Within RPBE, NiSi (MnP-type), (111) twin boundary, Co on Ni site (areal solute density 1/1.14 nm⁻²) (remark: not checked against measurements) is found to have a lowest segregation energy, referenced to a substitutional site in bulk NiSi (negative values favour segregation) of 0.04 eV.